Calculations on tetragonal Ga₄ZnCo₅ (P4/mmm) with r²SCAN yield a cell volume per atom of 12 Å³/atom.